hcp Ti, boron at an interstitial site, at the lowest point of the migration energy curve by r²SCAN (remark: the same calculation in PBEsol missed its lab check) -> P$_{min}$, lowest principal value of the elastic dipole tensor P$_{ij}$ (P > 0 for expansion) 6.3 eV, second-largest principal component of the elastic dipole tensor (positive if the defect expands the lattice) 6.3 eV, largest principal value of the elastic dipole tensor (positive for lattice expansion) 9.8 eV
Sn(NMe2)4 adsorbed on amorphous HfO2 with 6.7 OH per nm², coverage 0.84 per nm², reacted: SnC8H25N4 (with H from the surface, on Hf and O) by HSE06-D3//r2SCAN+rVV10 (remark: not checked against measurements; one small patch, and a learned potential made the glass; other products may be lower) -> E$_{ads}$ for reactive adsorption from the gas phase (negative if exothermic) -2.48 eV
Ti2N (space group P42/mnm), W migration by the vacancy mechanism, on Ti's site, paired with a vacancy of Ti by PBEsol on r2SCAN geometries (remark: the same calculation in r2SCAN missed its lab check) -> E$_{a}$ for diffusion at constant c$_{v}$ 3.32 eV
gas-phase dissociative electron attachment e⁻ + TiMeCl2 → TiCl2 + CH3⁻ by ωB97M-V//ωB97X-D3(BJ) (remark: not checked against measurements) -> E$_{th}$ (thermochemical, 0 K) 2.42 eV
reaction C6H6* → CHCHCHCHCHCH* on Cu(111) by rev-vdW-DF2 -> TS bond distance of the cleaving C–C bond 2.38 angstrom, absolute value of the transition-state imaginary frequency, frozen slab 206 cm⁻¹, Bader charge on the adsorbate in the transition state (net) -0.70 e, zero-point vibrational energy correction to the forward reaction barrier -0.17 eV
W(CO)$_{6}$(ads) on bare monoclinic-phase ZrO$_{2}$($\bar{1}$11), undissociated, 0.75 molecules/nm² by RPBE-D3//r2SCAN+rVV10 (remark: not checked against measurements) -> energy of adsorption, negative when adsorption is favorable -0.57 eV
InGaZnO$_{4}$ (space group No. 10), indium vacancy, Ga and Zn ordered in rows, charge -2, spin 1/2, on the In site with 6 O at a mean 2.19 Å, about Cs symmetry, nucleus: In with 6 O at 2.09 to 2.26 Å, 2.23 Å from the atom with the most spin, mean of 2 alike by r2SCAN on HSE06 geometries (remark: the isotropic part lacks core polarization) -> indium-115 isotropic HFC constant -78.9 MHz, ¹¹⁵In anisotropic HF coupling A$_{aniso}$ (A∥ = A$_{iso}$ + 2A_aniso) -2.38 MHz
reaction Zr(Cp)* + H* → Zr* + CpH* on Si-terminated ZrSi2(021) (axes c < a < b) by harmonic transition-state theory on optB88-vdW//rev-vdW-DF2 (remark: the same calculation in rev-vdW-DF2 missed its lab check on barriers; only an estimate, as no saddle converged) -> log10 of the forward rate constant in site⁻¹ s⁻¹ at 200 °C and unit coverages -24.7, log10 of the forward rate constant in site⁻¹ s⁻¹ at 300 °C and unit coverages -18.2, log10 of the forward rate constant in site⁻¹ s⁻¹ at 400 °C and unit coverages -13.5, log10 of the site-normalized backward rate constant in s⁻¹ at unit coverages, 300 °C 0.9
Rh (space group Fm-3m), free-standing 0.76 nm thick (100) film, 4 atomic layers, with 6.9 Cl atoms/nm² adsorbed in an ordered layer on the top face, 300 K, current along [011], by projection on atomic spheres by r²SCAN -> relative contribution of adsorbed chlorine to the ballistic conductance 1.7 %, fraction of the ballistic conductance carried by layer 1 from the top 24.8 %, fraction of the ballistic conductance carried by layer 2 from the top 21.5 %, fraction of the ballistic conductance carried by layer 3 from the top 22.9 %, fraction of the ballistic conductance carried by layer 4 from the top 29.1 %
Ir(111), with a quarter layer of O in fcc hollows (2×2), C atom (bonded to 3 H and Al; one of 2 alike) of intact adsorbed AlMe2Cl, coverage 0.98 per nm² by r2SCAN ΔSCF on r2SCAN+rVV10 geometries (remark: its lab check passed, but had no case like this; at best metastable, as a reacted form is lower) -> C 1s binding energy (referenced to the Fermi level, calibrated to one measured line) 282.44 eV
gaseous Hf(MeCp)(OtBu)3 by PBE0-D3(BJ) -> μ 0.48 D, energy of the highest occupied molecular orbital -6.48 eV, calculated frontier orbital energy gap 6.20 eV, ZPE correction to the electronic energy 1280.2 kJ mol⁻¹, molar entropy under standard conditions of pressure, 298 K 784 J/(mol K), calculated harmonic wavenumber of the strongest IR absorption band 1230 cm⁻¹
splitting of chemisorbed TiCl$_{3}$ into adsorbed TiCl$_{2}$ and a chlorine adatom on Al-terminated Al$_{3}$Ti(110) by r2SCAN+rVV10//rev-vdW-DF2 (remark: the same calculation in rev-vdW-DF2 missed its lab check; may include the slab's own magnetism) -> energy barrier for the surface reaction from the adsorbed initial state 0.37 eV
adsorbed AsH$_{3}$ on bare Mo(110), undissociated, 0.89 molecules/nm² by vdW-DF2 (remark: at best metastable, as a reacted form is lower in r2SCAN+rVV10) -> closest bonding distance of adsorbate As to surface Mo 2.73 angstrom
gas-phase dipolar dissociation e⁻ + Mo(CO)(NH3) → Mo(NH3)⁻ + CO⁺ + e⁻ by B2GP-PLYP-D3(BJ)//ωB97X-D3(BJ) (remark: not checked against measurements; spin-contaminated) -> E$_{th}$ (thermochemical, 0 K) 15.07 eV
amorphous indium zinc oxide (1:3 In:Zn) with one O replaced by Cl, site: O, original neighbors: Zn 1.97 Å, Zn 1.99 Å, Zn 2.06 Å, In 2.22 Å, Fermi level: CBM, reference states: ½Cl$_{2}$ and ½O$_{2}$ by HSE (remark: a learned potential made the glass; not checked against measurements; one site in one model) -> E$_{f}$ (q = +1) 1.13 eV, E$_{f}$ (q = -1) 4.12 eV
diamond cubic Si, substitutional selenium next to substitutional sulfur, charge 0, atom: S with 3 Si at 2.30 Å, part of the defect by HSE06 ΔSCF on r2SCAN geometries (remark: such values missed their lab check, which had only other elements; one k-point can split like atoms by about 0.3 eV; less sure, as charge may have moved towards the hole) -> S 2p core-level shift with respect to S_Si in the 0 charge state -0.55 eV
C_i near the SiO$_{2}$/4H-SiC(1$\bar{1}$00) interface, 0.9 Å into the 4H-SiC from interface 1, bonded to 3 C at charge +2, bonded to 3 C + 1 Si at charge -4, Fermi level at the VBM of 4H-SiC, against graphite by HISS (remark: one site in one model; includes a wider rearrangement of the stack; not checked against measurements) -> E$_{f}$ (q = +2) 0.93 eV
gas-phase dissociation GaMeI → GaMe + I by ωB97M-V//ωB97X-D3(BJ) (remark: not checked against measurements) -> BDE at 0 K 1.59 eV
La$_{3}$In$_{4}$Ge (space group No. 140), at the r2SCAN equilibrium geometry by PBEsol + Boltzmann transport with a constant relaxation time (remark: the same calculation in r2SCAN missed its lab check on Hall coefficients for a constant mean free path; the mean Hall coefficient's sign depends on the scattering that is assumed) -> low-field ordinary Hall constant at 295 K for a field applied along the a direction (positive if hole-like) -6.63 ×10⁻¹⁰ m³/C, normal Hall coefficient at 295 K in a weak magnetic field parallel to c (negative for n-type conduction) 15.8 ×10⁻¹⁰ m³/C, orientationally averaged weak-field ordinary Hall coefficient at 295 K 0.828 ×10⁻¹⁰ m³/C
reaction star-C4* → CCC* + C* on Al-terminated θ-CuAl2(001), star-C4: three bare carbon atoms around a fourth by RPBE//rev-vdW-DF2 (remark: the surface itself rearranges) -> energy barrier for the surface reaction from the adsorbed initial state 0.61 eV
PtAl (space group No. 198), freestanding nanowire (growth direction [111], diameter 0.59 nm), Al$_{8}$Pt$_{8}$ per period, 16 atoms in total by r²SCAN (remark: not checked against measurements; partly reconstructed from the ideal cut) -> energy per atom relative to the bulk crystal at 0 K 1.164 eV atom⁻¹, energy relative to bulk, normalised to the nominal surface area (T = 0 K) 1.90 J/m2
reaction Ru(cod)(CO)3(g) + 8 HCOOH(g) → Ru(s) + 19 CO(g) + 14 H2(g), cod: 1,5-cyclooctadiene by ωB97M(2) with measured sublimation enthalpies (remark: the same calculation in ωB97M-V missed its lab check) -> enthalpy change of the reaction at 298 K 14.24 eV
Be-doped rock-salt MgO (4 Be replacing Mg in 16 formula units), one quasi-random cell, (001) film at -1% biaxial strain, space group P1, pseudocubic axes a ≤ b, single domain at 0 K and fixed strain by GGA-PBEsol (remark: the same calculation in r2SCAN+rVV10 missed its lab check; r2SCAN+rVV10 misses the rise in permittivity seen in real (Be,Mg)O films) -> isotropic average of the static dielectric tensor 10.3, static out-of-plane permittivity 11.5, total (electronic + ionic) dielectric constant along a 9.34, static dielectric constant along b 9.96, static relative permittivity along the c axis 11.5
Mo$_{3}$Si (space group No. 223), randomly located molybdenum vacancy defects (V_Mo), Mo-site fraction 4%, overall site fraction 3.1/100, no phonons, direction-averaged by r2SCAN + Kubo-Greenwood on PBEsol geometries (remark: not checked against measurements) -> ρ$_{res}$ 65.4 micro-ohm cm, ρ$_{res}$/c (c = defect concentration) 21 μΩ cm per % of sites
amorphous 2:1:1 indium-gallium-zinc oxide, In atom (bonded to 5 O; 3.70 Å from the defect) at an O vacancy holding two H (charge 0; as two H on metals; the missing O was bonded to 1 In, 1 Ga and 2 Zn; nearest metals In at 1.9 Å, Ga at 2.0 Å, Zn at 2.1 Å, Zn at 2.2 Å and Zn at 3.6 Å) by HSE06 on r2SCAN geometries (remark: such values missed their lab check, which had only other elements; a learned potential made the glass) -> C_Q(¹¹⁵In) -265 MHz
gas-phase reaction Sr(guan)2 → Sr(guan) + guan, guan: N,N'-diisopropyl-2-dimethylamidoguanidinato by a collision-limit estimate on ωB97M-V//PBE0-D3(BJ) (remark: not checked against measurements) -> common logarithm of an upper bound on the high-pressure-limit rate constant in s⁻¹ at 200 °C -23.3, common logarithm of an upper bound on the high-pressure-limit rate constant in s⁻¹ at 300 °C -15.4, common logarithm of an upper bound on the high-pressure-limit rate constant in s⁻¹ at 400 °C -9.9
c-In$_{2}$O$_{3}$, oxygen-site nitrogen next to oxygen-site fluorine, ground-state configuration in each charge state by r²SCAN (remark: the pair may not be bound; its two charges lie on unlike sites or axes; not checked against measurements) -> (2+/+) charge transition level above the VBM 0.41 eV, pressure coefficient of the energy separation from the VBM up to the (+2/+1) level -6 meV/GPa, pressure coefficient of the (+2/+1) transition level relative to the conduction band, as depth below the CBM 40 meV/GPa
amorphous 1:3:2 indium-gallium-zinc oxide, Ga atom (with a share of the trapped electrons; neighbours O at 1.85, 1.85 and 1.86 Å; nearest metal In at 2.67 Å; 1.6 Å from the defect) at an O vacancy (charge 0; the missing O was bonded to 2 In, 1 Ga and 1 Zn; nearest metals In at 1.4 Å, Ga at 1.6 Å, In at 2.5 Å, Zn at 2.6 Å and Ga at 3.7 Å) by HSE06 ΔSCF on r2SCAN geometries (remark: not checked against measurements; a learned potential made the glass) -> ΔBE(Ga 2p) relative to the Ga mean in the defect-free film -0.52 eV
an extra Cu atom in amorphous Ga2O3, Fermi level at mid-gap by r2SCAN+rVV10 on r2SCAN geometries (remark: not checked against measurements; a learned potential made the glass) -> q of the most stable charge state 2 e
NO adsorbate on hydroxylated rutile SnO$_{2}$(110) with surface densities of 4.7 nm⁻² terminal OH and 4.7 nm⁻² bridging OH, undissociated, 0.78 molecules/nm² by r2SCAN+rVV10 (remark: the gap nearly closes, so it's sensitive to the cell and method) -> adsorbate net charge from Bader analysis 0.03 e, adsorption-induced vacuum level shift -0.14 eV, adsorbate spin magnetic moment from Hirshfeld partitioning (absolute value) 0.91 Bohr magnetons
fully strained (unrelaxed in-plane) epitaxial Pt layer on Ir(111) by RPBE (remark: the same calculation in r2SCAN+rVV10 missed its lab check on wetting) -> layer 1 addition energy per atom, relative to the equilibrium bulk metal (negative: wets) -0.36 eV, energy cost per atom of growing monolayer 2 from strain-free bulk metal -0.02 eV, energy cost per atom of growing monolayer 3 from strain-free bulk metal 0.07 eV, difference in surface energy between the 1 ML-covered and clean substrate, film atoms referenced to the bulk metal -0.88 J/m2, E$_{b}$(1 ML) = (E$_{slab}$ + N E$_{atom}$ − E$_{ML}$/slab)/N 5.19 eV, energy per film atom to move the first monolayer from on top of the substrate to just below its top layer 0.60 eV
the gas-phase oxidative addition Ir(C2H4)Cp + CH3OH → IrH(C2H4)(CH3O)Cp by ωB97M-V//ωB97X-D3(BJ) -> Eckart tunnelling factor κ at 100 °C for the highest TS 1, Eckart tunnelling factor κ at 200 °C for the highest TS 1, Eckart tunnelling factor κ at 300 °C for the highest TS 1, Eckart tunnelling factor κ at 400 °C for the highest TS 1